Calculated properties

r²SCAN predicts that YMnSi2 [Cmcm] has a stiffness matrix element C$_{44}$ of 91.1 GPa, a stiffness matrix element C$_{55}$ of 101 GPa and a stiffness matrix element C$_{66}$ of 90.4 GPa.
r²SCAN predicts that tetragonal Ca2 Ni1 Rh4 Sb3 [P$\bar{4}$m2] has a stiffness matrix element C$_{11}$ of 143 GPa, a stiffness matrix element C$_{12}$ of 84.1 GPa, a stiffness matrix element C$_{13}$ of 110 GPa, a stiffness matrix element C$_{33}$ of 173 GPa, a stiffness matrix element C$_{44}$ of 34.7 GPa and a stiffness matrix element C$_{66}$ of 39.5 GPa.
r²SCAN gives monoclinic O3 Sb1 Sc1 [C2/c] a stiffness matrix element C$_{44}$ of 51.8 GPa, a stiffness matrix element C$_{55}$ of 59.1 GPa, a stiffness matrix element C$_{66}$ of 45.9 GPa, a stiffness matrix element C$_{15}$ of -2.1 GPa, a stiffness matrix element C$_{25}$ of 4.9 GPa and a stiffness matrix element C$_{35}$ of -10.5 GPa.
r²SCAN gives Pd4BBi [C2/c] a stiffness matrix element C$_{11}$ of 167 GPa, a stiffness matrix element C$_{12}$ of 110 GPa, a stiffness matrix element C$_{13}$ of 113 GPa, a stiffness matrix element C$_{22}$ of 150 GPa, a stiffness matrix element C$_{23}$ of 133 GPa and a stiffness matrix element C$_{33}$ of 165 GPa.
r²SCAN gives orthorhombic Ge1 Mg2 O4 [Fddd] a stiffness matrix element C$_{44}$ of 24.1 GPa, a stiffness matrix element C$_{55}$ of 67.8 GPa and a stiffness matrix element C$_{66}$ of 47.6 GPa.
r2SCAN+U predicts that cubic Co1 In2 O4 [Fd$\bar{3}$m] has a stiffness matrix element C$_{11}$ of 218 GPa, a stiffness matrix element C$_{12}$ of 127 GPa and a stiffness matrix element C$_{44}$ of 73.9 GPa.
r²SCAN predicts that tetragonal Nb1 Pt2 Ru1 [P4/mmm] has a stiffness matrix element C$_{11}$ of 432 GPa, a stiffness matrix element C$_{12}$ of 215 GPa, a stiffness matrix element C$_{13}$ of 210 GPa, a stiffness matrix element C$_{33}$ of 438 GPa, a stiffness matrix element C$_{44}$ of 181 GPa and a stiffness matrix element C$_{66}$ of 181 GPa.
r2SCAN+rVV10 gives SrLaAgS3 [Pnma] a stiffness matrix element C$_{44}$ of 31.3 GPa, a stiffness matrix element C$_{55}$ of 25.7 GPa and a stiffness matrix element C$_{66}$ of 27.5 GPa.
r²SCAN gives BaNiGe3 [Cmcm] a stiffness matrix element C$_{44}$ of 55.7 GPa, a stiffness matrix element C$_{55}$ of 28.3 GPa and a stiffness matrix element C$_{66}$ of 48.8 GPa.
r²SCAN gives beta-BiF$_3$ a stiffness matrix element C$_{11}$ of 137 GPa, a stiffness matrix element C$_{12}$ of 79.3 GPa, a stiffness matrix element C$_{13}$ of 48.0 GPa, a stiffness matrix element C$_{22}$ of 195 GPa, a stiffness matrix element C$_{23}$ of 54.6 GPa and a stiffness matrix element C$_{33}$ of 42.5 GPa.
r²SCAN gives Zr2Zn3Al3 [Pmmm] a stiffness matrix element C$_{44}$ of 87.6 GPa, a stiffness matrix element C$_{55}$ of 88.2 GPa and a stiffness matrix element C$_{66}$ of 91.4 GPa.
r2SCAN+rVV10 predicts that trigonal In2 Mg2 S5 [P$\bar{3}$m1] has a stiffness matrix element C$_{11}$ of 96.6 GPa, a stiffness matrix element C$_{12}$ of 39.5 GPa, a stiffness matrix element C$_{13}$ of 18.8 GPa, a stiffness matrix element C$_{33}$ of 59.7 GPa, a stiffness matrix element C$_{44}$ of 12.4 GPa and a stiffness matrix element C$_{14}$ of 4.8 GPa.
r²SCAN gives Ba2DyNbO6 [Fm-3m] a stiffness matrix element C$_{11}$ of 304 GPa, a stiffness matrix element C$_{12}$ of 75.1 GPa and a stiffness matrix element C$_{44}$ of 71.8 GPa.
r²SCAN gives RhPd3Si4 [Pm] a stiffness matrix element C$_{44}$ of 102 GPa, a stiffness matrix element C$_{55}$ of 107 GPa, a stiffness matrix element C$_{66}$ of 87.3 GPa, a stiffness matrix element C$_{15}$ of 1.2 GPa, a stiffness matrix element C$_{25}$ of 1.3 GPa and a stiffness matrix element C$_{35}$ of 0.9 GPa.
r²SCAN gives orthorhombic Ba2 Cu3 P4 [Ibam] a stiffness matrix element C$_{11}$ of 148 GPa, a stiffness matrix element C$_{12}$ of 41.9 GPa, a stiffness matrix element C$_{13}$ of 38.6 GPa, a stiffness matrix element C$_{22}$ of 135 GPa, a stiffness matrix element C$_{23}$ of 49.7 GPa and a stiffness matrix element C$_{33}$ of 120 GPa.
r²SCAN predicts that LaZn2P2 [P-3m1] has a stiffness matrix element C$_{11}$ of 131 GPa, a stiffness matrix element C$_{12}$ of 37.5 GPa, a stiffness matrix element C$_{13}$ of 71.3 GPa, a stiffness matrix element C$_{33}$ of 136 GPa, a stiffness matrix element C$_{44}$ of 45.5 GPa and a stiffness matrix element C$_{14}$ of 15.2 GPa.
r²SCAN predicts that orthorhombic B4 Mo1 Th1 [Cmmm] has a stiffness matrix element C$_{44}$ of 211 GPa, a stiffness matrix element C$_{55}$ of 212 GPa and a stiffness matrix element C$_{66}$ of 213 GPa.
r2SCAN+rVV10 predicts that monoclinic Cr2 Te6 Ti1 [C2/m] has a stiffness matrix element C$_{46}$ of 3.0 GPa.
r²SCAN predicts that tetragonal Al1 Ir2 W1 [P4/mmm] has a stiffness matrix element C$_{11}$ of 606 GPa, a stiffness matrix element C$_{12}$ of 130 GPa, a stiffness matrix element C$_{13}$ of 198 GPa, a stiffness matrix element C$_{33}$ of 467 GPa, a stiffness matrix element C$_{44}$ of 208 GPa and a stiffness matrix element C$_{66}$ of 143 GPa.
r²SCAN predicts that tetragonal Mg5 Y1 [P4/mmm] has a stiffness matrix element C$_{11}$ of 57.0 GPa, a stiffness matrix element C$_{12}$ of 31.3 GPa, a stiffness matrix element C$_{13}$ of 33.3 GPa, a stiffness matrix element C$_{33}$ of 55.9 GPa, a stiffness matrix element C$_{44}$ of 48.8 GPa and a stiffness matrix element C$_{66}$ of 35.6 GPa.
r²SCAN predicts that cubic Fe1 Mo3 N1 Pt1 [P2$_1$3] has a stiffness matrix element C$_{11}$ of 398 GPa, a stiffness matrix element C$_{12}$ of 219 GPa and a stiffness matrix element C$_{44}$ of 127 GPa.
r²SCAN predicts that orthorhombic Al1 Ba4 Sn3 [Pmm2] has a stiffness matrix element C$_{44}$ of 13.9 GPa, a stiffness matrix element C$_{55}$ of 12.7 GPa and a stiffness matrix element C$_{66}$ of 30.0 GPa.
r2SCAN+rVV10 predicts that BiMnIn2Se6 [C2/c] has a stiffness matrix element C$_{46}$ of 4.2 GPa.
r2SCAN+rVV10 gives triclinic C$_{10}$H$_{14}$MgN$_4$O$_8$ [P$\bar{1}$] a stiffness matrix element C$_{44}$ of 15.6 GPa, a stiffness matrix element C$_{55}$ of 11.0 GPa, a stiffness matrix element C$_{66}$ of 12.8 GPa, a stiffness matrix element C$_{14}$ of 4.4 GPa, a stiffness matrix element C$_{15}$ of -5.7 GPa and a stiffness matrix element C$_{16}$ of -5.7 GPa.